{"compound": "Mo₃SSe₅", "space_group": "P3m1", "method": "HSE06", "calculated bandgap energy [eV]": 0.0}
{"compound": "CsTlBa2Br6", "space_group": "R3", "method": "PBEsol", "calculated bandgap energy [eV]": 4.3}
{"compound": "Cu2GaScTe4", "space_group": "I-4", "method": "evGW@r2SCAN", "calculated bandgap energy [eV]": 1.6}
{"compound": "diyttrium triselenide (Y₂Se₃)", "space_group": "C2/c", "method": "evGW0@r2SCAN", "calculated bandgap energy [eV]": 2.5}